Crystal & System & Method & Remark & Second-moment width √M$_{2}$ of the full In, Ga and H ESR hyperfine envelope [mT] & Standard deviation of the complete electron paramagnetic resonance line shape from hyperfine coupling to all indium, gallium and hydrogen nuclei but the single largest contributor [mT] & Spin participation ratio (as a fraction of a cell of about 170 atoms) \\
\hline
InGaZnO$_{4}$ (amorphous, quench rate = 3 K/ps) & O vacancy (charge +1; the missing O was bonded to 1 Ga and 2 Zn; nearest metals Ga at 1.8 Å, Zn at 2.1 Å, Zn at 2.1 Å, Zn at 3.2 Å and Zn at 3.5 Å) & LAK on r2SCAN geometries & not checked against measurements; a learned potential made the glass; this form is never the stable one in HSE06 & 93.8 & 9.1 & 0.035 \\